Calculated properties

| Compound | Space group | Case | Functional | Remark | Result |
|---|---|---|---|---|---|
| TiAu2Cu | P4mm | - | LDA | - | density of states within about 0.2 eV of the Fermi energy 0.956 states/eV per atom; mean Fermi speed 1.975 10⁵ m/s; spin polarization near E_F 9.99 %; largest local magnetic moment (spin contribution) 0.217 μ_B |
| tetragonal ScRh2PtB | P4/mmm, tetragonal | - | MS0 | - | cell volume per atom 13.9 Å³/atom |
| half-Heusler HfIrSb | F-43m, cubic | - | r2SCAN+rVV10 | - | cell volume per atom 20.7 Å³/atom |
| tetragonal MgAg2SiS4 | I-4, tetragonal | - | PBEsol | - | θ_D from elastic constants 259.6 K |
| CeSeH | P63/mmc | - | LDA | - | formation energy from the elements -1.41 eV/atom |
| triclinic Zn2Cd3HgO6 | P1, triclinic | - | PBEsol+D3(BJ) | doubtful: it includes the strain energy of another functional's geometry | ΔH_mix relative to ZnCd2O3 (Cc) and ZnHg2O3 (Cc) 0.178 meV atom⁻¹ |
| monoclinic YSeO3F | P21/m, monoclinic | uniaxially strained by -0.75% along [100] | SCAN0 | - | theoretical E_gap 6.43 eV |
| tetragonal ordered Mg0.8Cd0.2S | I-4m2, tetragonal | - | r2SCAN | - | elastic constant C33 74.11 GPa; elastic constant C44 30.69 GPa; Poisson's ratio ν_H in the Hill approximation 0.350; longitudinal wave velocity of the polycrystalline aggregate 5.761 km/s; shear sound speed (polycrystalline) 2.768 km/s; θ_D from elastic constants 325.2 K |